First-principles data

Compound & Symmetry & Theory & Result \\
\hline
Zr2TiNb & Fm-3m & r2SCAN & calculated electronic band gap 0.00 eV \\
Li3Ga(BO3)2 & P-1 & HSE06 & calculated Eg^dir 6.36 eV; calculated Eg^SOC 6.20 eV \\
CrCu3Au12 & P4/mmm & r2SCAN & Cr 3d orbital occupancy per atom 5.0; DOS-weighted average of E − EF over occupied Cr 3d states -1.47 eV; Cu 3d orbital occupancy per atom 9.8; DOS-weighted average of E − EF over occupied Cu 3d states -2.30 eV; Au 5d orbital occupancy per atom 9.7; DOS-weighted average of E − EF over occupied Au 5d states -4.65 eV \\
Zr3Cu2Zn3 & P-62m & r2SCAN & Zr 4d orbital occupancy per atom 3.4; DOS-weighted average of E − EF over occupied Zr 4d states -1.83 eV; Cu 3d orbital occupancy per atom 9.6; DOS-weighted average of E − EF over occupied Cu 3d states -3.65 eV; Zn 3d orbital occupancy per atom 9.9; DOS-weighted average of E − EF over occupied Zn 3d states -7.14 eV \\
C13H13NO3S & P-1 & r2SCAN+rVV10 shifted to the HSE06 gap & refractive index (589 nm, 18° from c) 1.67; refractive index at 589 nm in a direction 32° from the b axis 1.82; refractive index for 589 nm light polarised at an angle of 46° to the a-axis 1.90 \\
RbYCuSe3 & P21/m & r2SCAN+rVV10 & yttrium 4d density of states at the Fermi energy per eV per yttrium atom 0.12; copper 3d density of states at the Fermi energy per eV per copper atom 0.89; selenium 4p density of states at the Fermi energy per eV per selenium atom 0.81 \\
ordered Ba2.5Sr0.5Au2 & C2/m & r2SCAN & strontium electric field gradient (Vzz) 0.52 ×10²¹ V/m²; electric field gradient asymmetry η at the strontium nucleus 0.12; Sr NQCC (absolute value) 3.80 MHz; highest-frequency Sr NQR line 0.633 MHz \\
K2FeSnCl6 & P-1 & r2SCAN+U+rVV10 & NN Fe–Cl separation 2.43 Å; NN Sn–Cl separation 2.79 Å; NN K–Cl separation 3.14 Å \\
Y8As4PS3 & R-3m & r2SCAN & ε″ (interband, 3 eV) 7.2; ε″ (interband, 5 eV) 8.0 \\
Sc12Co6Ru & Im-3 & r2SCAN & μ_Sc -0.14 μB; μ_Co 0.89 μB; μ_Ru 0.12 μB \\
LaInBi2 & P4/mmm & r2SCAN+rVV10 & In NQCC (absolute value) 242 MHz; highest-frequency In NQR line 40.3 MHz; bismuth electric field gradient (Vzz) 60.2 ×10²¹ V/m²; electric field gradient asymmetry η at the bismuth nucleus 0.00; Bi NQCC (absolute value) 614 MHz; highest-frequency Bi NQR line 102 MHz \\
BaYCuO3 & Cmcm & HSE06 & calculated electronic band gap 4.28 eV \\
Zr2VTe4 & C2/m & r2SCAN+rVV10 & (ρλ)_max (worst transport axis) 82.1 ×10⁻¹⁶ Ω m² \\
Ba2BiAlS5 & Cmc21 & r2SCAN+SOC & valence-band spin splitting Δv 3 meV; spin-splitting energy ΔE (CB) 39 meV; SOC-induced spin-splitting parameter α (conduction band) 0.40 eV Å \\
K2Zr2O5 & Pnna & r2SCAN & band gap Eg neglecting spin-orbit coupling (r2SCAN) 4.53 eV \\
Rb2Tl2RhO6 & C2/m & r2SCAN & rubidium electric field gradient (Vzz) -10.0 ×10²¹ V/m²; electric field gradient asymmetry η at the rubidium nucleus 0.14; Rb NQCC (absolute value) 32.4 MHz; highest-frequency Rb NQR line 16.2 MHz; thallium electric field gradient (Vzz) 19.9 ×10²¹ V/m²; electric field gradient asymmetry η at the thallium nucleus 0.00 \\